Computed values

* orthorhombic ZnCd2S3 (space group Imm2): r2SCAN meta-GGA electron density of states mass 0.17 m_e, effective density of conduction states at 300 K 1.8e+18 per cm³, distance to the next conduction band 2.58 eV, hole mass 0.80 m_e, hole density of states mass 1.2 m_e, effective density of valence states at 300 K 3.4e+19 per cm³